Calculated properties

formula & symmetry & system & functional & remark & result \\
\hline
LiScAuIn & F-43m & - & GGA-PBEsol & doubtful & static dielectric constant 25 \\
Zn$_2$OCl$_2$ & No. 164 & - & PBEsol+D3 & - & hole mass (harmonic mean over directions) 0.965 m_e; shear modulus (Hill average) 16.91 GPa; Young's modulus (Hill average) 45.48 GPa; elastic constant C11 115.2 GPa; elastic constant C12 72.86 GPa \\
indium bismuth oxide (InBiO$_2$) & No. 194 & -3.6% equibiaxial strain in (11$\bar{2}$0) & BEEF-vdW & doubtful & energy relative to the unstrained cell 29.86 meV/atom \\
Rb2SeCl4I2 & I4/mmm & - & r²SCAN & - & density 3.552 g/cm³; mean distance to the nearest neighbour 2.803 Å; lattice constant a 7.673 Å; mean distance from I to its nearest neighbour 2.805 Å \\
Zr-Ni-Cu compound Zr$_4$NiCu & No. 65 & - & GGA-PBEsol & - & formation energy -0.2 eV/atom \\
MgSc2Pd3 & P4/mmm & at 10 GPa & r2SCAN+SOC & - & volume 16 Å³/atom \\
Li2CaTiO4 & I-42m & - & PBEsol+D3(BJ) & - & hole mass (harmonic mean over directions) 2.782 m_e; shear modulus (Hill average) 36.17 GPa; Young's modulus (Hill average) 96.22 GPa; elastic constant C11 238.6 GPa; elastic constant C12 55.43 GPa \\
Zr-Au-Cd compound Zr$_3$Au$_2$Cd & No. 123 & - & HSE03+SOC & - & density of states within about 0.2 eV of the Fermi level 0.857 states/eV per atom \\